Simulation summary

| crystal | system | functional | remark | molecular adsorption energy (negative if bound) [eV] |
|---|---|---|---|---|
| amorphous SiO2 with 4.1×10¹⁴ OH/cm² | WF6 adsorbed on a full inhibitor layer of acetic acid (bound by AcOH + OH* → C2H3O2* + H2O; 3.4 per nm²), less one molecule per cell,, 1.45 nm² cell | HSE06-D3(BJ)//r2SCAN+rVV10 | not checked against measurements; one patch of a glass that a learned potential made; the slab has a lower form | -0.42 |
| bare Mo(110) | MoO2Cl2 adsorbed on a full inhibitor layer of trichloro(propyl)silane (bound by Si(nPr)Cl3 → SiC3H7* + 3 Cl*; 2.0 per nm²), less one molecule per cell,, 1.54 nm² cell | optB88-vdW//r2SCAN+rVV10 | not checked against measurements; the inhibitors move aside, over an unknown barrier; the reference layer relaxed to a lower form | -3.63 |
| bare TiN(100) | bis(ethylcyclopentadienyl)ruthenium adsorbed on a full inhibitor layer of hexafluoroacetylacetone (enol) (bound by Hhfac → C5HO2F6* + ½ H2; 2.8 per nm²), less one molecule per cell,, 1.78 nm² cell | rev-vdW-DF2//r2SCAN+rVV10 | not checked against measurements; its electronic state is in doubt | -0.51 |
| amorphous TiO2 with 4.1×10¹⁴ OH/cm² | tetrakis(dimethylamido)hafnium adsorbed on a full inhibitor layer of aniline (bound by aniline + OH* → C6H6N* + H2O; 2.7 per nm²), less one molecule per cell,, 1.46 nm² cell | optB88-vdW//r2SCAN+rVV10 | not checked against measurements; one patch of a glass that a learned potential made | -2.43 |
| clean W(110) surface | (cyclopentadienyl)tris(dimethylamido)hafnium adsorbed on a full inhibitor layer of HCOOH (bound by HCOOH → CHO2* + ½ H2; 7.4 per nm²), less one molecule per cell,, 1.48 nm² cell | optB88-vdW//r2SCAN+rVV10 | not checked against measurements | -1.18 |
| bare Ru(0001) | (cyclopentadienyl)tris(dimethylamido)hafnium adsorbed on a full inhibitor layer of diethyl sulfide (bound by Et2S → C2H5S* + C2H5*; 2.5 per nm²), less one molecule per cell,, 1.57 nm² cell | r2SCAN+rVV10 | not checked against measurements | -1.78 |
| clean Cu(111) surface | trichloro(cyclopentadienyl)hafnium adsorbed on a full inhibitor layer of acetylacetone (enol) (bound by Hacac → C5H7O2* + ½ H2; 2.7 per nm²), 1.48 nm² cell | rev-vdW-DF2//r2SCAN+rVV10 | not checked against measurements; it binds more strongly between the inhibitors; the inhibitors move aside, over an unknown barrier | -0.56 |
| clean a-HfO2 surface | tetrakis(dimethylamido)hafnium adsorbed, 1.19 nm² cell | r2SCAN+rVV10 | one patch of a glass that a learned potential made; the adsorbed molecule has a nearly broken bond | -3.91 |
| amorphous Si3N4 surface with 4.3 NH2 nm⁻² and 4.3 NH nm⁻² | butyl(dimethylamino)dimethylsilane adsorbed, 2.33 nm² cell | HSE06-D3(BJ)//r2SCAN+rVV10 | not checked against measurements; one patch of a glass that a learned potential made; the slab has a lower form | -0.92 |
| bare Rh(111) | MoCl5 adsorbed, 0.99 nm² cell | rev-vdW-DF2//r2SCAN+rVV10 | this method missed its lab check on desorption; its electronic state is in doubt; r2SCAN+rVV10's magnetism here may be an artefact | -4.32 |
| fully H-covered 4H-SiC(0001) with one adatom on each top Si site | aniline adsorbed, 0.98 nm² cell | rev-vdW-DF2//r2SCAN+rVV10 | not checked against measurements; on the hexagonally stacked one of this polytype's two terraces | -0.43 |
| amorphous Ta2O5 with 4.7 OH per nm² | bis(ethylcyclopentadienyl)ruthenium adsorbed on a full inhibitor layer of acetic acid (bound by AcOH + OH* → C2H3O2* + H2O; 3.9 per nm²), 1.27 nm² cell | r2SCAN+rVV10 | not checked against measurements; one patch of a glass that a learned potential made; the slab has a lower form | -0.84 |